Calculated properties

Within HSE06+D3(BJ), a near-interface O dangling bond back-bonded to two Hf for amorphous HfO2 on monolayer WS2 (at a depth of 1.2 Å in amorphous HfO2 from interface 2) (remark: one site in one model; shallow levels aren't counted; the defect moves or rebonds away from this site) is found to have a stable defect charge at EF = EV of 1L-WS2 of 1 e and an energetically most favourable defect charge with the Fermi level at the CB edge of a single WS2 layer of -1 e.